Computed values

wurtzite GaN, defect pair of Al on the Ga site and Mn on the Ga site, charge +1, spin 3/2, about C1 symmetry, nucleus: Ga with 4 N at 1.93 to 2.00 Å, 3.21 Å from the atom with the most spin; DD-PBE0 on HSE06 geometries (remark: the isotropic part lacks core polarization); isotropic hf interaction constant a of ⁶⁹Ga 22.1 MHz; axial hyperfine coupling constant b of ⁶⁹Ga (with A∥ = a + 2b) 1.60 MHz
β-Ga2O3 (C2/m), Sb on the Ga site, charge +1, spin 1/2, on the Ga site with 6 O at a mean 2.00 Å, about Cs symmetry, nucleus: Ga with 4 O at 1.82 to 1.89 Å, 3.51 Å from the atom with the most spin, mean of 3 alike; r2SCAN on HSE06 geometries (remark: this charge is never the stable one; the isotropic part lacks core polarization; in a test radical the isotropic part was over 25% off the all-electron value); isotropic hf interaction constant a of ⁶⁹Ga 39.1 MHz; axial hyperfine coupling constant b of ⁶⁹Ga (with A∥ = a + 2b) 1.29 MHz